HSE06+D3(BJ) gives Al2 In2 S1 Te5 (Cm) (remark: doubtful: the cell and its end members may not have kept one structure) an energy of mixing from InAlS3 and InAlTe3 in the C2/m structure of 19.73 meV/atom. HSE06+D3(BJ) gives Al2 In2 S3 Te3 (Cm) (remark: doubtful: the cell and its end members may not have kept one structure) an energy of mixing from InAlS3 and InAlTe3 in the C2/m structure of 34.07 meV/atom.